In-Ga-Zn oxide (amorphous, 3:1:1 metal atomic ratio), O atom (neighbours Ga at 1.87 Å (which has 4 O), In at 2.13 Å (5 O), In at 2.16 Å (5 O)), defect-free quenched configuration #4, spectral broadening 1 eV, measured ZnO peak used as the energy calibration standard; r2SCAN with half a core hole (remark: not checked against measurements; a learned potential made the glass); X-ray absorption cross-section σ at O K-edge peak 1 of 4 1.09 Mb; cross section at the 2nd of 4 maxima in the O K-edge NEXAFS 1.09 Mb; O K-edge absorption cross section at the 3rd of 4 peaks 0.63 Mb; oxygen K-edge X-ray absorption cross section at peak 4 of 4 0.52 Mb
amorphous InGaZnO4, O atom (of a hydroxyl; neighbours Ga at 1.87 Å (which has 4 O), Zn at 2.09 Å (4 O), Zn at 2.09 Å (4 O); H at 1.000 Å; 1.0 Å from the defect) at interstitial H (charge +1; as a hydroxyl; nearest metals Ga at 2.5 Å, Zn at 2.5 Å, Zn at 2.5 Å, Zn at 2.6 Å and Ga at 3.0 Å), 1 eV broadening, energy scale calibrated to ZnO's measured peak; r2SCAN with half a core hole (remark: not checked against measurements; a learned potential made the glass); O K-edge XANES peak cross-section (only peak) 1.94 Mb
Ga2O3 in the amorphous state, O atom (neighbours Ga at 1.80 Å (which has 4 O), Ga at 1.89 Å (6 O), Ga at 2.14 Å (6 O)), defect-free quenched configuration #4, spectral broadening 1 eV, measured ZnO peak used as the energy calibration standard; LAK with a full core hole on r2SCAN geometries (remark: not checked against measurements; a learned potential made the glass); X-ray absorption cross-section σ at O K-edge peak 1 of 2 1.22 Mb; cross section at the 2nd of 2 maxima in the O K-edge NEXAFS 0.87 Mb
In-Ga-Zn oxide (amorphous, 5:1:3 metal atomic ratio), O atom (neighbours In at 2.04 Å (which has 5 O), In at 2.04 Å (5 O), In at 2.13 Å (6 O); 2.35 Å from the defect) at an O vacancy (charge +2; the missing O was bonded to 3 In and 1 Zn; nearest metals In at 2.3 Å, In at 2.7 Å, Zn at 2.7 Å, In at 2.8 Å and In at 3.4 Å), 1 eV line broadening, absolute energy scale set by the measured peak of ZnO; LAK with a full core hole on r2SCAN geometries (remark: not checked against measurements; a learned potential made the glass; includes a lasting rearrangement of the glass); X-ray absorption cross-section σ at O K-edge peak 1 of 3 0.89 Mb; cross section at the 2nd of 3 maxima in the O K-edge NEXAFS 0.67 Mb; O K-edge absorption cross section at the 3rd of 3 peaks 0.41 Mb
In-Ga-Zn oxide (amorphous, 5:1:6 metal atomic ratio), mean spectrum of 8 random O atoms, defect-free quenched configuration #2, spectral broadening 1 eV, measured ZnO peak used as the energy calibration standard; r2SCAN with a full core hole (remark: not checked against measurements; a learned potential made the glass); X-ray absorption cross-section σ at O K-edge peak 1 of 2 0.93 Mb; cross section at the 2nd of 2 maxima in the O K-edge NEXAFS 0.70 Mb
In-Ga-Zn oxide (amorphous, 1:3:2 metal atomic ratio), O atom (of a hydroxyl; neighbours Ga at 1.91 Å (which has 4 O), Ga at 1.95 Å (4 O); H at 0.993 Å; 0.99 Å from the defect) at interstitial H (charge +1; as a hydroxyl; nearest metals Ga at 2.4 Å, Ga at 2.5 Å, Ga at 2.5 Å, Ga at 2.7 Å and In at 3.2 Å), 1 eV line broadening, absolute energy scale set by the measured peak of ZnO; r2SCAN with half a core hole (remark: not checked against measurements; a learned potential made the glass); X-ray absorption cross-section σ at O K-edge peak 1 of 3 0.81 Mb; cross section at the 2nd of 3 maxima in the O K-edge NEXAFS 1.38 Mb; O K-edge absorption cross section at the 3rd of 3 peaks 1.58 Mb
amorphous In-Zn mixed oxide with a molar In-to-Zn ratio of 1:3, O atom (neighbours Zn at 1.89 Å (which has 4 O), Zn at 2.02 Å (4 O), In at 2.10 Å (6 O), Zn at 2.14 Å (4 O)), defect-free quenched configuration #1, spectral broadening 1 eV, measured ZnO peak used as the energy calibration standard; r2SCAN with a full core hole (remark: not checked against measurements; a learned potential made the glass); X-ray absorption cross-section σ at O K-edge peak 1 of 3 1.24 Mb; cross section at the 2nd of 3 maxima in the O K-edge NEXAFS 0.78 Mb; O K-edge absorption cross section at the 3rd of 3 peaks 0.50 Mb
In-Ga-Zn oxide (amorphous, 1:1:2 metal atomic ratio), O atom (neighbours Zn at 1.99 Å (which has 4 O), In at 2.07 Å (5 O), In at 2.13 Å (6 O), Ga at 2.25 Å (5 O)), defect-free quenched configuration #3, spectral broadening 1 eV, measured ZnO peak used as the energy calibration standard; r2SCAN with a full core hole (remark: not checked against measurements; a learned potential made the glass); X-ray absorption cross-section σ at O K-edge peak 1 of 2 1.08 Mb; cross section at the 2nd of 2 maxima in the O K-edge NEXAFS 0.82 Mb
In-Ga-Zn oxide (amorphous, 4:1:1 metal atomic ratio), O atom (neighbours In at 2.12 Å (which has 5 O), In at 2.15 Å (5 O), In at 2.17 Å (5 O), In at 2.20 Å (5 O)), defect-free quenched configuration #1, spectral broadening 1 eV, measured ZnO peak used as the energy calibration standard; LAK with a full core hole on r2SCAN geometries (remark: not checked against measurements; a learned potential made the glass); X-ray absorption cross-section σ at O K-edge peak 1 of 3 1.11 Mb; cross section at the 2nd of 3 maxima in the O K-edge NEXAFS 0.80 Mb; O K-edge absorption cross section at the 3rd of 3 peaks 0.33 Mb